Compound  Method  Remark  Electronic permittivity of the film along the normal
orthorhombic Si2CN4(100)/fcc Ni(110) interface  r2SCAN+rVV10  this method missed its lab check  2.89